According to ωB97M-V//ωB97X-D3(BJ), the gas-phase dissociative electron attachment e⁻ + SnMe2F2 → SnMeF2⁻ + CH3 (remark: not checked against measurements) has a thermochemical threshold energy at 0 K of 0.08 eV.